compound & symmetry & functional & conduction-band effective mass [mₑ] \\
\hline
Fr2NpS3 & C2/c & r²SCAN+rVV10 & 7.80 \\
GaAgNaCl$_{5}$ & C2/c & r²SCAN+rVV10 & 0.50 \\
C$_{19}$H$_{18}$O & C2 & r²SCAN+rVV10 & 7.60 \\
AgICl2 & C2/m & r²SCAN+rVV10 & 0.55 \\